scalar-relativistic MP2 predicts that an isolated neutral Nb–Ba atom pair (zero of energy at infinitely separated atoms, lowest electronic state obtained) (remark: not checked against measurements) has an interatomic potential at 1.5 Å of 35.33 eV, an interatomic potential at 1.6 Å of 22.61 eV, an interatomic potential at 1.8 Å of 8.448 eV, an interatomic potential at 2 Å of 2.346 eV and an interatomic potential at 2.2 Å of 0.070 eV.

HSE06 on r²SCAN geometries gives Al-doped 3C-SiC (F-43m, 7.6×10²⁰ cm⁻³, 1.56% of Si sites substituted) (neutral dopants in a periodic supercell, undoped r2SCAN lattice parameters, without SOC) (remark: not checked against measurements) a distance of the Fermi level below the top of the valence band when as many holes are added to the undoped host's rigid bands of 0.099 eV and a density of states at E_F with the host bands unperturbed and E_F shifted to give the same hole concentration of 1e+22 per eV per cm³.

PBEsol on HSE06 geometries gives a copper atom occupying a gallium lattice site in monoclinic Ga2O3 (charge 0, spin 1, on the Ga site with 6 O at a mean 2.00 Å, about Cs symmetry, nucleus: Ga with 6 O at 1.94 to 2.08 Å, 3.04 Å from the atom with the most spin, mean of 2 alike) (remark: the isotropic part lacks core polarization) a gallium-69 contact hyperfine constant of -15.0 MHz and a Ga-69 dipolar hyperfine constant A_dip (A∥ = A_iso + 2A_dip) of 0.58 MHz.

transition-state theory on optB88-vdW//r²SCAN+rVV10 predicts that the reaction pyrrole → NC4H4* + H* (by N-H scission, opening one of the surface's Si-O bonds) on a-SiO2 slab with 4.1 surface OH per nm² (1.45 nm² slab cell, gas phase at 10 Pa) (remark: r2SCAN+rVV10 missed its lab check on sticking probabilities; one patch of a glass that a learned potential made; the adsorbed and transition states count from slightly different forms of the surface; the product can fall back, so it assumes a further step that takes 1 s; the slab has a lower form; with estimated vibrations) has a lg(r_net / s⁻¹) per site, competing pathways excluded, T = 150 °C of -14.4, a lg(r_net / s⁻¹) per site, competing pathways excluded, T = 250 °C of -12.8, a lg(r_net / s⁻¹) per site, competing pathways excluded, T = 350 °C of -13.0 and a lg(r_net / s⁻¹) per site, competing pathways excluded, T = 450 °C of -13.1.

rev-vdW-DF2//r²SCAN+rVV10 gives the reaction CH3* + H* → CH4(g) (recombinative desorption) at two neighbouring rebonded atoms at a step's foot (Si-CH3 and Ge-H) on otherwise uncovered (2×1) Si(001) with SB steps in the rebonded configuration (4.73 nm² slab cell) (remark: not checked against measurements; other bonds change too; the steps were kept buckled, though a level form with spins is lower in some methods) a reaction energy to the separated products of 1.22 eV, an energy change of reaction up to the adsorbed products of 1.06 eV and an energy of desorption of the gaseous product of 0.17 eV.

harmonic transition-state theory on r²SCAN+rVV10//rev-vdW-DF2 predicts that the reaction MoO(NH)(OH)Cl2* → MoO(NH)(OH)Cl* + Cl* on Mo/N-terminated β-Mo2N(001) (remark: the same calculation in rev-vdW-DF2 missed its lab check on barriers) has a log10 k_fwd (s⁻¹) at 200 °C of 12.2, a log10 k_fwd (s⁻¹) at 300 °C of 12.3, a log10 k_fwd (s⁻¹) at 400 °C of 12.4 and a 300 °C reverse rate constant per site at unit coverages, log10(k/s⁻¹) of 4.4.

r2SCAN meta-GGA predicts that an O atom (neighbours Ga at 1.86 Å (which has 4 O), Zn at 1.91 Å (4 O), Ga at 1.93 Å (5 O); 2.43 Å from the defect) at interstitial H (charge 0; as H on metal; nearest metals Zn at 1.8 Å, Zn at 2.4 Å, Ga at 2.4 Å, In at 2.5 Å and In at 2.9 Å) in amorphous InGaZnO4 (remark: a learned potential made the glass; this form is never the stable one in HSE06) has a contact hyperfine parameter for O-17 of -25.5 MHz, a principal ¹⁷O HFCC (smallest in magnitude) of -9.8 MHz, a ¹⁷O HFC tensor principal value of intermediate magnitude of -10.0 MHz and a ¹⁷O hyperfine coupling A_zz (largest-magnitude principal value) of -56.8 MHz.

HSE06 ΔSCF on r²SCAN+rVV10 geometries predicts that a Cl atom (in Cl3Hf; bonded to Hf) of the adsorbed product of the step HfCl4 → HfCl3* + Cl* on pristine GaN(10-10) (surface concentration Γ = 1.01 nm⁻²) (remark: its lab check passed, but had no case like this; the product may have lower forms) has a Cl 2p3/2 binding energy (referenced to the vacuum level of the adsorbate-free surface, calibrated to one measured line) of 204.27 eV.

r²SCAN+rVV10//rev-vdW-DF2 predicts that the reaction AlH(CH3)2F* + IrF5* → Al(CH3)2F* + IrHF5* on the Al/Ir-terminated IrAl(110) surface (remark: the same calculation in rev-vdW-DF2 missed its lab check; a bond is so stretched that an adsorbate may be little more than its pieces; only an estimate, as no saddle converged; the top lies below the separated reactants or products) has an activation energy relative to the separately adsorbed reactants of 0.74 eV.

DFT-LDA gives wz-GaN with a cation-site La concentration of 33.3% ((0001) layer biaxially strained by -1%, one quasi-random Ga32La16N48 structure, one polar domain) (remark: the same calculation in r2SCAN+rVV10 missed its lab check) a d33,f along the film normal of 2.95 pm/V.

HSE06-D3(BJ)//r²SCAN+rVV10 predicts that the reaction [C5H7O2]* + WCl5 → Cl* + [C5H7O2]WCl4* at a full inhibitor layer of acetylacetone (enol) (bound by Hacac + OH* → C5H7O2* + H2O; 3.6 per nm²), less one molecule per cell, on a-Al2O3 slab with 7.2 surface OH per nm² (lateral cell area: 1.11 nm²) (remark: not checked against measurements; a surface atom is drawn up, over an unknown barrier; from a constrained structure, not a true saddle; one patch of a glass that a learned potential made; the slab has a lower form) has an E_TS relative to the separated reactants of -1.00 eV and an activation energy E_a referenced to the adsorbed state of 0.32 eV.

LAK + Boltzmann transport with a constant mean free path gives anti-rutile Ti2N (structure optimized with r2SCAN) (remark: the same calculation in r2SCAN missed its lab check; so anisotropic that a polycrystal's value can lie far from the mean) a normal Hall coefficient at 295 K (low field along a, negative for n-type conduction) of -2.50 ×10⁻¹⁰ m³/C, an ordinary Hall coefficient R_0 in the low-field limit (T = 295 K, H ∥ c, negative for electrons) of 12.5 ×10⁻¹⁰ m³/C and an ordinary R_H at 295 K (low-field limit, directional average, negative if electron-like) of 2.49 ×10⁻¹⁰ m³/C.

PBEsol on r²SCAN geometries predicts that a recoiling Si atom in Si [Fd-3m] (bonded to 4 Si, 144-atom cell at 0 K, kicked along [0.78 0.26 1], 25° from pointing at a bonded neighbour, on a line that passes 0.9 Å from the Si atom 3.7 Å ahead, one trajectory after a recoil of 20.6 eV) (remark: not checked against measurements) has a maximum potential energy along the trajectory relative to the perfect crystal of 15.16 eV.

ωB97X-D3(BJ) predicts that the product complex of the gas-phase reaction Al(CH3CH(CH3)O)(CH3)2 + SiCl(OSiH3)3 → Al(CH3)2Cl + Si(OSiH3)3(OCH(CH3)2) (singlet; second reactant: a molecular model of a chloride; surface modeled: silica) has an entropy difference ΔS vs. free reactants (298 K, 1 bar) of -254.0 J/(mol K) and a net Hirshfeld charge on the first reactant moiety of 0.09 e.

LAK + a Boltzmann-Landauer line model predicts that a polycrystalline silver (fcc) interconnect line with a 1 nm insulating liner (trench depth = 2 × width, 295 K, diffuse wall scattering, grains as long as the line is wide) (remark: not checked against measurements; some of the line model's inputs missed their lab checks; the grain boundaries' resistance may not be converged; the grain boundaries' resistance may depend on the cell) has a R/L at 8 nm trench width of 1650 Ω/μm, a R/L at 10 nm trench width of 777 Ω/μm, a R/L at 15 nm trench width of 217 Ω/μm, a R/L at 20 nm trench width of 92.9 Ω/μm, a R/L at 50 nm trench width of 7.79 Ω/μm and a R/L at 12 nm trench width of 433 Ω/μm.

r²SCAN+rVV10 gives a C atom (in C5MoO5; bonded to O and Mo; one of 3 alike) of reacted Mo(CO)6 (split into C5MoO5 (on Mo and O) and CO (on Mo)) on Mo(110) with one threefold-site O atom per two top-layer Mo atoms (2×1 periodicity) (surface concentration Γ = 0.89 nm⁻²) (remark: other products may be lower) a C–O bond length of 1.14 Å, a C–Mo bond length of 2.04 Å and a z coordinate relative to the highest non-hydrogen atom of the slab without adsorbate of 2.8 Å.

LDA on r²SCAN+rVV10 geometries predicts that a freestanding (111)-oriented ZrO2 thin film 5 cation layers thick, cut from the ferroelectric orthorhombic Pca2_1 phase (polar axis: c, cell: 1x2 (92 Å²), positive face: F⁻ added, negative face: F replaces O, 1 of each per cell) (remark: not checked against measurements) has a relative energy of the parent bulk polymorph, referenced to bulk monoclinic P21/c of 40.1 meV per cation and a vacuum level difference between the polar faces (positive minus negative) of -0.49 eV.

r2SCAN meta-GGA predicts that an interstitial carbon atom in cubic Ir [Fm-3m, no. 225] (108-atom host supercell) (remark: not checked against measurements) has a site preference energy over off-center C in a vacant Ir site (any replaced atom returned to the bulk) of 0.56 eV.

RPBE//rev-vdW-DF2 gives the formation of CO* and H* from adsorbed COH on (010)-oriented ScSi with Sc/Si surface termination (Miller indices for c < a < b) (remark: not checked against measurements; the program warned about an electronic state) a surface reaction energy ΔE, each adsorbate in its own cell of -1.55 eV.

ωB97M-V//ωB97X-D3(BJ) gives the reaction Cu(CO)3⁺(g) → Cu(CO)2(g) + CO⁺(g) (remark: not checked against measurements) a reaction energy for dissociation at 0 K of 9.20 eV.

r²SCAN + SOC predicts that Li3Au [Fm-3m] (r2SCAN structure) (remark: the lattice has imaginary phonons at 295 K in one or more functionals) has a mean Fermi velocity v_F of 8.93 ×10⁵ m/s.

scalar-relativistic PBE0 predicts that an isolated neutral Sr–Hg atom pair (zero of energy at infinitely separated atoms, lowest electronic state obtained) (remark: not checked against measurements) has an interatomic potential at 0.8 Å of 684.2 eV, an interatomic potential at 0.9 Å of 420.4 eV, an interatomic potential at 1 Å of 263.8 eV, an interatomic potential at 1.1 Å of 169.8 eV, an interatomic potential at 1.2 Å of 111.9 eV and an interatomic potential at 1.3 Å of 75.13 eV.

HSE06 ΔSCF on r²SCAN geometries predicts that a vacant scandium site next to a vacant oxygen site in cubic Sc2O3 (charge -1, on the Sc site with 6 O at 2.08 to 2.16 Å, atom: Sc with 5 O at 1.97 to 2.13 Å, 2.3 Å from the defect) (remark: such values missed their lab check, which had only other elements) has a Sc 2p BE shift referenced to the same crystallographic site in the pristine host of -0.39 eV and a Sc 2p BE shift referenced to the mean over Sc sites in the pristine host of -0.42 eV.

ωB97M-V//PBE0-D3(BJ) gives the gas-phase reaction Al(CH3)2Cp → Al(cyclo[CCHCHCHCH])(CH3) + CH4 (remark: this method missed its lab check on main-group barriers) a ΔH‡ at 298 K for one step of 279.5 kJ/mol.